Calculated properties

| crystal | space group | system | method | result |
|---|---|---|---|---|
| FeGe2 | - | film, in (100) orientation,, thickness ~9 Å, Pb replacing the outermost Ge atoms | PBEsol+DMFT | largest lasting magnetic moment of any d shell in the paramagnetic regime 1.074 μB; largest equal-time local magnetic moment of any d shell 1.975 μB; quasiparticle mass enhancement 1/Z 2.386 |
| FeCoAl2 | Fm-3m, cubic | (110) face, slab thickness = 4.0 Å | PBEsol+DMFT | largest lasting magnetic moment of any d shell in the paramagnetic regime 1.765 μB; largest equal-time local magnetic moment of any d shell 2.230 μB |